DFT results

With r²SCAN, we obtain for SrCa3Ag3Pd in Pmm2 a mean Ag–neighbor distance (14 nearest neighbors) of 3.423 angstrom.
With r²SCAN, we obtain for Ag3Cu3Ti4 in No. 38 (remark: not the ground state) a mean Ag–neighbor distance (14 nearest neighbors) of 2.935 angstrom.